Simulation summary

Task: estimate the r2SCAN result for a (210) slab of TaFeP (Pnma) (spin-unpolarized).
Answer: work function 4.4 eV

Task: estimate the r²SCAN+rVV10 result for TaI2Cl2 (Immm).
Answer: formation energy -1.1 eV/atom

Task: estimate the r2SCAN result for ZnBeSi2N4 (Pc).
Answer: electrons' distance to the next band at their edge 1.26 eV, holes' least distance to the next band, among the states near their edge 0.00 eV, hole mass in the lightest direction 0.69 mₑ, hole mass in the heaviest direction 3.12 mₑ, distance from the holes' edge to the other spin's 0.00 eV and holes' distance to the next band at their edge 0.00 eV

Task: estimate the r²SCAN+rVV10 result for Pr3AsS5Cl2 (Cc) (remark: 4f moments left out).
Answer: magnetic moment 0.0 μB/atom

Q: What does r2SCAN give for BiSc6Se5 (C2/m)?
A: The magnetic moment is 0.0 μB/atom.

Task: estimate the r²SCAN+rVV10 result for Pd5PbSe2 (I4/mmm).
Answer: shear modulus 29 GPa and Young's modulus 75 GPa

Q: What does DD-RSH-CAM with spin-orbit coupling give for tetragonal lanthanum orthovanadate?
A: The calculated excess of the least direct gap over the band gap by DD-RSH-CAM is 0.04 eV.

Task: estimate the G0W0@r²SCAN, with the vacuum from r²SCAN result for a (010) slab of LISe (Pna21).
Answer: ionisation energy by G0W0 7.34 eV and electron affinity by G0W0 4.20 eV